Simulation summary

crystal, space group, theory, remark, result
NiRhRu, "P3m1, #156", PBE, doubtful, largest spin moment on one atom 0.243 μB
ordered Sc0.5In0.5N, "R-3m, #166", LDA (VWN), -, hole mass (harmonic mean over directions) 0.409 m_e